Calculated properties

LiNiAl₂ (Fm3̄m), at p = 4 GPa by GGA-PBE (remark: without LO-TO splitting) => highest zone-center phonon 494 cm-1
CdHgTe2 (P3m1), +0.5% biaxial strain in the (0001) plane by GGA-PBEsol (remark: without LO-TO splitting) => highest zone-center phonon 142 cm-1
rock-salt titanium(IV) carbide (Fm3̄m), at p = 6 GPa by GGA-PBE (remark: without LO-TO splitting) => highest zone-center phonon 537 cm-1
MgAg (Pm3̄m) by rev-vdW-DF2 (remark: without LO-TO splitting) => highest zone-center phonon 203 cm-1
CdZnS₂ (P4̄m2) by GGA-PBE (remark: without LO-TO splitting) => highest zone-center phonon 292 cm-1
KZnP (P6₃/mmc), biaxially strained by +1% in the (0001) plane by PET-OMat-S+D3(BJ) (machine-learned potential) (remark: without LO-TO splitting) => highest zone-center phonon 309 cm-1
Sn₂SSe (R3̄m) by LDA (remark: without LO-TO splitting) => highest zone-center phonon 187 cm-1
hexagonal perovskite rubidium nickel trichloride, biaxially strained by -1.5% in the (0001) plane by r²SCAN (remark: without LO-TO splitting) => highest zone-center phonon 294 cm-1
ZrTa₂NbN₄ (P2/m) by MACE-MPA-0 (machine-learned potential) (remark: without LO-TO splitting) => highest zone-center phonon 484 cm-1
CdZnSeTe (R3m), biaxially strained by -1.2% in the (101̄0) plane by Stillinger-Weber (force field) (remark: without LO-TO splitting) => highest zone-center phonon 305 cm-1
Na₆ZnGa₂ (R3̄m) by PET-MAD-S 1.6 (machine-learned potential) (remark: without LO-TO splitting) => highest zone-center phonon 245 cm-1
W₆PtAg (Pm3̄) by PET-OMat-S (machine-learned potential) (remark: without LO-TO splitting) => highest zone-center phonon 227 cm-1
α-Ti (P63/mmc), +2.4% biaxial strain in the (0001) plane by PET-MAD-S 1.6 (machine-learned potential) (remark: without LO-TO splitting) => highest zone-center phonon 199 cm-1
CsCaHfNbO₆ (F4̄3m) by MACE-MPA-0 (machine-learned potential) (remark: without LO-TO splitting) => highest zone-center phonon 791 cm-1
Nb₂TaCo₃ (Cm) by PET-OMat-S (machine-learned potential) (remark: without LO-TO splitting) => highest zone-center phonon 257 cm-1
B27 titanium monosilicide, under uniaxial strain of +3% in the [010] direction, other dimensions fixed by r²SCAN (remark: without LO-TO splitting) => highest zone-center phonon 431 cm-1